LaIrSi3 (I4mm), Ge substituting for Si (5-fold site), 1 in 15 by vdW-DF-cx (remark: doubtful: it includes the strain energy of another functional's geometry) → substitution energy 0.23 eV